Formula  System  Functional  Remark  Energy relative to the rock-salt phase [meV per formula unit]
wurtzite MgO with 2 Be for Mg in 16 formula units  one quasi-random structure, cell and atomic positions fully optimized  r2SCAN+rVV10  not checked against measurements; the wurtzite cell's phonons weren't tested  85.7